With ωB97X-D3(BJ), we obtain for gaseous Ti(OtBu)4⁻ (doublet, anion of: tetrakis(tert-butoxo)titanium) a net Hirshfeld charge on the Ti atom of 0.46 e, a Hirshfeld charge on each tert-butoxo ligand of -0.36 e, a Hirshfeld spin population on the Ti atom of 0.87 and a Hirshfeld spin population on each tert-butoxo ligand of 0.03.